Simulation summary

Formula  Symmetry  Case  Method  Result
trigonal Ti2CuAl3  P3m1, #156  Au_Cu, 1 in every 4 substituted  PBEsol  density of states within about 0.4 eV of the Fermi level 0.694 states/eV per atom
monoclinic AgSAsO  P2_1, #4  As_S^× (site 1 of 2), 32 atoms/cell  r2SCAN  mean outward shift of the defect site's first shell of neighbours 0.062 Å; largest shift of a host atom 1.443 Å
trigonal SbTeCl  P3m1, #156  2D form, 1-layer  rVV10  theoretical band gap 1.6 eV
tetragonal YMnPt6  P4/mmm, #123  V_Pt^× (next to 2 Mn, 8 Pt and 2 Y), vs. pure elements, 32 atoms/cell  PBEsol  formation energy 1.8 eV